With r2SCAN+rVV10, we obtain for an I atom (bonded to 3 Cu of the surface) of reacted SiH2I2 (split into H2ISi (on Cu) and I (on Cu)) on bare (111)-oriented copper surface (surface concentration Γ = 1.14 nm⁻²) (remark: other products may be lower) a shortest bond length I-Cu (to the surface) of 2.63 Å, a longest bond length I-Cu (to the surface) of 2.71 Å and a height above the adsorbate-free surface's top heavy atom of 2.3 Å.